Calculated properties

With DFT (r2SCAN), we obtain for Ni5GaS [P4/mmm] a phonon-limited resistivity at 300 K along the best direction in r2SCAN of 31.89 μΩ cm.

Calculations on Ni4Sb3Te5 [R3] with DFT (r2SCAN) yield a phonon-limited resistivity at 300 K along the best direction in r2SCAN of 30.48 μΩ cm.

Calculations on ordered Sr0.25Ca0.75Si [Pmm2] with DFT (r2SCAN) yield a phonon-limited resistivity at 300 K along the best direction in r2SCAN of 30.36 μΩ cm.

Calculations on AcIr3Ga2 [P6/mmm] with DFT (r2SCAN) yield a phonon-limited resistivity at 300 K along the best direction in r2SCAN of 8.70 μΩ cm, a ratio of the highest to the lowest resistivity by direction in r2SCAN of 7.65, a phonon-limited resistivity at 77 K by Ziman's formula in r2SCAN of 4.35 μΩ cm, a rise of the phonon-limited resistivity with temperature at 300 K in r2SCAN of 0.345 % per K, a Drude lifetime of the electrons at 300 K in r2SCAN of 7.6 fs and a plasma energy in r2SCAN of 5.58 eV.

With DFT (r2SCAN), we obtain for AuGeTe [P3m1] a phonon-limited resistivity at 300 K along the best direction in r2SCAN of 19.12 μΩ cm, a ratio of the highest to the lowest resistivity by direction in r2SCAN of 1.18, a phonon-limited resistivity at 77 K by Ziman's formula in r2SCAN of 4.40 μΩ cm, a rise of the phonon-limited resistivity with temperature at 300 K in r2SCAN of 0.341 % per K, a Drude lifetime of the electrons at 300 K in r2SCAN of 4.3 fs and a plasma energy in r2SCAN of 7.50 eV.

With DFT (r2SCAN), we obtain for V8InC4 [C2/m] a phonon-limited resistivity at 300 K along the best direction in r2SCAN of 62.71 μΩ cm.

With DFT (r2SCAN), we obtain for YIr3P [I4mm] a phonon-limited resistivity at 300 K along the best direction in r2SCAN of 27.54 μΩ cm, a ratio of the highest to the lowest resistivity by direction in r2SCAN of 1.97, a phonon-limited resistivity at 77 K by Ziman's formula in r2SCAN of 5.80 μΩ cm, a rise of the phonon-limited resistivity with temperature at 300 K in r2SCAN of 0.360 % per K, a Drude lifetime of the electrons at 300 K in r2SCAN of 11.9 fs and a plasma energy in r2SCAN of 3.53 eV.

With DFT (r2SCAN), we obtain for SbAs2Se6 [C2/c] a phonon-limited resistivity at 300 K along the best direction in r2SCAN of 124.05 μΩ cm.

Calculations on Th2CoC [Cmcm] with DFT (r2SCAN) yield a phonon-limited resistivity at 300 K along the best direction in r2SCAN of 30.91 μΩ cm.

With DFT (r2SCAN), we obtain for Ta3Te4 [P6_3/m] a phonon-limited resistivity at 300 K along the best direction in r2SCAN of 95.20 μΩ cm, a ratio of the highest to the lowest resistivity by direction in r2SCAN of 15.62, a phonon-limited resistivity at 77 K by Ziman's formula in r2SCAN of 54.56 μΩ cm, a rise of the phonon-limited resistivity with temperature at 300 K in r2SCAN of 0.343 % per K, a Drude lifetime of the electrons at 300 K in r2SCAN of 4.9 fs and a plasma energy in r2SCAN of 1.98 eV.

With DFT (r2SCAN), we obtain for La2Pd3Al2 [Cmcm] a phonon-limited resistivity at 300 K along the best direction in r2SCAN of 39.44 μΩ cm.

With DFT (r2SCAN), we obtain for Sc3IrAl3Ge2 [P-62m] a phonon-limited resistivity at 300 K along the best direction in r2SCAN of 38.37 μΩ cm.

Calculations on BaAg3Al5 [Cmcm] with DFT (r2SCAN) yield a phonon-limited resistivity at 300 K along the best direction in r2SCAN of 21.01 μΩ cm.

With DFT (r2SCAN), we obtain for Rb2Rh3Te6 [C2/m] a phonon-limited resistivity at 300 K along the best direction in r2SCAN of 196.76 μΩ cm.

With DFT (r2SCAN), we obtain for RbZnSn3 [Cmcm] a phonon-limited resistivity at 300 K along the best direction in r2SCAN of 13.48 μΩ cm, a ratio of the highest to the lowest resistivity by direction in r2SCAN of 12.75, a phonon-limited resistivity at 77 K by Ziman's formula in r2SCAN of 4.41 μΩ cm, a rise of the phonon-limited resistivity with temperature at 300 K in r2SCAN of 0.343 % per K, a Drude lifetime of the electrons at 300 K in r2SCAN of 9.0 fs and a plasma energy in r2SCAN of 5.14 eV.

With DFT (r2SCAN), we obtain for Ho3S4 [Cmmm] a phonon-limited resistivity at 300 K along the best direction in r2SCAN of 23.27 μΩ cm.

With DFT (r2SCAN), we obtain for Y3ZrN4 [Cmmm] a phonon-limited resistivity at 300 K along the best direction in r2SCAN of 16.22 μΩ cm, a ratio of the highest to the lowest resistivity by direction in r2SCAN of 1.03, a phonon-limited resistivity at 77 K by Ziman's formula in r2SCAN of 0.97 μΩ cm, a rise of the phonon-limited resistivity with temperature at 300 K in r2SCAN of 0.468 % per K, a Drude lifetime of the electrons at 300 K in r2SCAN of 12.9 fs and a plasma energy in r2SCAN of 4.80 eV.

With DFT (r2SCAN), we obtain for Ag3Al5 [Cm] a phonon-limited resistivity at 300 K along the best direction in r2SCAN of 6.78 μΩ cm, a ratio of the highest to the lowest resistivity by direction in r2SCAN of 1.14, a phonon-limited resistivity at 77 K by Ziman's formula in r2SCAN of 0.92 μΩ cm, a rise of the phonon-limited resistivity with temperature at 300 K in r2SCAN of 0.381 % per K, a Drude lifetime of the electrons at 300 K in r2SCAN of 16.8 fs and a plasma energy in r2SCAN of 6.42 eV.

With DFT (r2SCAN), we obtain for MAX-phase Ti2GeC a phonon-limited resistivity at 300 K along the best direction in r2SCAN of 16.98 μΩ cm, a ratio of the highest to the lowest resistivity by direction in r2SCAN of 1.35, a phonon-limited resistivity at 77 K by Ziman's formula in r2SCAN of 2.38 μΩ cm, a rise of the phonon-limited resistivity with temperature at 300 K in r2SCAN of 0.401 % per K, a Drude lifetime of the electrons at 300 K in r2SCAN of 12.0 fs and a plasma energy in r2SCAN of 4.69 eV.

With DFT (r2SCAN), we obtain for Th2NiC2 [I4/mmm] a phonon-limited resistivity at 300 K along the best direction in r2SCAN of 21.03 μΩ cm.

Calculations on ZrIn [P4/mmm] with DFT (r2SCAN) yield a phonon-limited resistivity at 300 K along the best direction in r2SCAN of 11.90 μΩ cm, a ratio of the highest to the lowest resistivity by direction in r2SCAN of 2.53, a phonon-limited resistivity at 77 K by Ziman's formula in r2SCAN of 2.57 μΩ cm, a rise of the phonon-limited resistivity with temperature at 300 K in r2SCAN of 0.355 % per K, a Drude lifetime of the electrons at 300 K in r2SCAN of 12.9 fs and a plasma energy in r2SCAN of 5.05 eV.

With DFT (r2SCAN), we obtain for TmRu2Ge2 [I4/mmm] a phonon-limited resistivity at 300 K along the best direction in r2SCAN of 16.46 μΩ cm.

Calculations on Ti3MoAl2 [P-3m1] with DFT (r2SCAN) yield a phonon-limited resistivity at 300 K along the best direction in r2SCAN of 57.32 μΩ cm, a ratio of the highest to the lowest resistivity by direction in r2SCAN of 1.15, a phonon-limited resistivity at 77 K by Ziman's formula in r2SCAN of 6.93 μΩ cm, a rise of the phonon-limited resistivity with temperature at 300 K in r2SCAN of 0.385 % per K, a Drude lifetime of the electrons at 300 K in r2SCAN of 32.1 fs and a plasma energy in r2SCAN of 1.59 eV.

Calculations on Zr3TaC3N [R3m] with DFT (r2SCAN) yield a phonon-limited resistivity at 300 K along the best direction in r2SCAN of 24.79 μΩ cm, a ratio of the highest to the lowest resistivity by direction in r2SCAN of 1.07, a phonon-limited resistivity at 77 K by Ziman's formula of 2.47 μΩ cm, a rise of the phonon-limited resistivity with temperature at 300 K in r2SCAN of 0.453 % per K, a Drude lifetime of the electrons at 300 K in r2SCAN of 8.2 fs and a plasma energy in r2SCAN of 4.85 eV.

Calculations on Li4Sn3 [Immm] with DFT (r2SCAN) yield a phonon-limited resistivity at 300 K along the best direction in r2SCAN of 10.01 μΩ cm.

Calculations on Ti4GaN2 [Cmcm] with DFT (r2SCAN) yield a phonon-limited resistivity at 300 K along the best direction in r2SCAN of 19.22 μΩ cm.

With DFT (r2SCAN), we obtain for PdZnIn [Cmcm] a phonon-limited resistivity at 300 K along the best direction in r2SCAN of 8.72 μΩ cm, a ratio of the highest to the lowest resistivity by direction in r2SCAN of 2.20, a phonon-limited resistivity at 77 K by Ziman's formula in r2SCAN of 2.58 μΩ cm, a rise of the phonon-limited resistivity with temperature at 300 K in r2SCAN of 0.344 % per K, a Drude lifetime of the electrons at 300 K in r2SCAN of 9.8 fs and a plasma energy in r2SCAN of 6.35 eV.

With DFT (r2SCAN), we obtain for Ho4Sb3Te [Pm-3m] a phonon-limited resistivity at 300 K along the best direction in r2SCAN of 21.70 μΩ cm, a ratio of the highest to the lowest resistivity by direction in r2SCAN of 1.00, a phonon-limited resistivity at 77 K by Ziman's formula in r2SCAN of 4.15 μΩ cm, a rise of the phonon-limited resistivity with temperature at 300 K in r2SCAN of 0.348 % per K, a Drude lifetime of the electrons at 300 K in r2SCAN of 18.4 fs and a plasma energy in r2SCAN of 3.50 eV.

With DFT (r2SCAN), we obtain for AuBi2 [Pa-3] a phonon-limited resistivity at 300 K along the best direction in r2SCAN of 29.74 μΩ cm, a ratio of the highest to the lowest resistivity by direction in r2SCAN of 1.00, a phonon-limited resistivity at 77 K by Ziman's formula in r2SCAN of 6.98 μΩ cm, a rise of the phonon-limited resistivity with temperature at 300 K in r2SCAN of 0.338 % per K, a Drude lifetime of the electrons at 300 K in r2SCAN of 7.0 fs and a plasma energy in r2SCAN of 4.85 eV.

With DFT (r2SCAN), we obtain for Ti2InN MAX phase a phonon-limited resistivity at 300 K along the best direction in r2SCAN of 32.76 μΩ cm.

Calculations on Zr4Zn2O [C2/m] with DFT (r2SCAN) yield a phonon-limited resistivity at 300 K along the best direction in r2SCAN of 49.43 μΩ cm.

Calculations on Sc3SiSe2 [Immm] with DFT (r2SCAN) yield a phonon-limited resistivity at 300 K along the best direction in r2SCAN of 16.70 μΩ cm, a ratio of the highest to the lowest resistivity by direction in r2SCAN of 1.28, a phonon-limited resistivity at 77 K by Ziman's formula in r2SCAN of 2.17 μΩ cm, a rise of the phonon-limited resistivity with temperature at 300 K in r2SCAN of 0.385 % per K, a Drude lifetime of the electrons at 300 K in r2SCAN of 16.5 fs and a plasma energy in r2SCAN of 3.93 eV.